{"compound": "Hf2VPb", "space_group": "P4/mmm", "method": "DFT (LDA)", "spectral reflectance at 589 nm [%]": 49.61, "optical constant n at 589 nm": 4.025, "589 nm extinction coefficient": 2.588, "optical constant n at 193 nm": 1.072, "193 nm extinction coefficient": 2.096}
{"compound": "pyrochlore Lu2Pt2O7", "system": "biaxially strained by -3.6% in the (111) plane", "method": "HSE06+BSE", "spectral reflectance at 589 nm [%]": 19.72, "optical constant n at 589 nm": 2.598}
{"compound": "YV2O6", "space_group": "P-31m", "method": "DFT-r2SCAN", "spectral reflectance at 589 nm [%]": 21.43, "optical constant n at 589 nm": 2.724, "589 nm extinction coefficient": 0.022, "optical constant n at 193 nm": 2.379, "193 nm extinction coefficient": 1.628}
{"compound": "Nb7Ge", "space_group": "I4/mmm", "method": "DFT-PBEsol", "spectral reflectance at 589 nm [%]": 61.49, "optical constant n at 589 nm": 2.760, "589 nm extinction coefficient": 3.812, "optical constant n at 193 nm": 1.019, "193 nm extinction coefficient": 2.710}
{"compound": "W8SiC3", "space_group": "R-3m", "method": "rMS-RPBEl", "spectral reflectance at 589 nm [%]": 54.83, "optical constant n at 589 nm": 3.125, "589 nm extinction coefficient": 3.264, "optical constant n at 193 nm": 1.849, "193 nm extinction coefficient": 2.683}
{"compound": "Ti4FeRh", "space_group": "P4/mmm", "method": "DFT-PBEsol", "spectral reflectance at 589 nm [%]": 64.77, "optical constant n at 589 nm": 3.952, "589 nm extinction coefficient": 4.511, "optical constant n at 193 nm": 0.815, "193 nm extinction coefficient": 2.426}
{"compound": "CaInSn4", "space_group": "Immm", "system": "in the SrInSn4 lattice", "method": "DFT-r2SCAN", "spectral reflectance at 589 nm [%]": 71.85, "optical constant n at 589 nm": 2.387, "589 nm extinction coefficient": 4.738, "optical constant n at 193 nm": 0.457, "193 nm extinction coefficient": 2.028}
{"compound": "Ti2Zr2O", "space_group": "P4/mmm", "system": "biaxially strained by -0.8% in the (110) plane", "method": "DFT-r2SCAN", "spectral reflectance at 589 nm [%]": 58.95, "optical constant n at 589 nm": 3.304, "589 nm extinction coefficient": 3.698, "optical constant n at 193 nm": 1.027, "193 nm extinction coefficient": 1.871}
{"compound": "V5RhIn2", "space_group": "P-4m2", "method": "v2-sregTM", "spectral reflectance at 589 nm [%]": 60.22, "optical constant n at 589 nm": 3.114, "589 nm extinction coefficient": 3.793, "optical constant n at 193 nm": 1.178, "193 nm extinction coefficient": 1.847}
{"compound": "Pt5Cu", "space_group": "Cmmm", "system": "in the Pt5Au lattice", "method": "DFT-PBEsol", "spectral reflectance at 589 nm [%]": 71.34, "optical constant n at 589 nm": 1.962, "589 nm extinction coefficient": 4.314, "optical constant n at 193 nm": 1.616, "193 nm extinction coefficient": 1.520}
{"compound": "Zr2AuZn3", "space_group": "R-3m", "method": "DFT-PBEsol", "spectral reflectance at 589 nm [%]": 54.67, "optical constant n at 589 nm": 2.606, "589 nm extinction coefficient": 3.161, "optical constant n at 193 nm": 1.085, "193 nm extinction coefficient": 2.552}
{"compound": "GaSb3S3Te3", "space_group": "Pm", "system": "ε = -1.5% along [010], all other strain components zero", "method": "r²SCAN+rVV10", "spectral reflectance at 589 nm [%]": 54.27, "optical constant n at 589 nm": 4.608, "589 nm extinction coefficient": 2.976, "optical constant n at 193 nm": 1.208, "193 nm extinction coefficient": 1.732}
{"compound": "ε1-Cu3Ge", "space_group": "Pmmn", "method": "BEEF-vdW", "spectral reflectance at 589 nm [%]": 56.12, "optical constant n at 589 nm": 3.221, "589 nm extinction coefficient": 3.397, "optical constant n at 193 nm": 1.361, "193 nm extinction coefficient": 2.084}
{"compound": "3R-NbS2", "space_group": "R3m", "system": "at 4 GPa", "method": "MN15-L", "spectral reflectance at 589 nm [%]": 24.95, "optical constant n at 589 nm": 2.945, "589 nm extinction coefficient": 0.364, "optical constant n at 193 nm": 2.138, "193 nm extinction coefficient": 2.347}
{"compound": "In2Al5N6As", "space_group": "R3m", "method": "DFT-r2SCAN", "spectral reflectance at 589 nm [%]": 14.91, "optical constant n at 589 nm": 2.182, "589 nm extinction coefficient": 0.364, "optical constant n at 193 nm": 2.166, "193 nm extinction coefficient": 1.462}
{"compound": "YLu2Au3", "space_group": "P4/mmm", "system": "in the YSc2Au3 lattice", "method": "DFT-PBEsol", "spectral reflectance at 589 nm [%]": 66.47, "optical constant n at 589 nm": 1.056, "589 nm extinction coefficient": 2.893, "optical constant n at 193 nm": 1.706, "193 nm extinction coefficient": 2.037}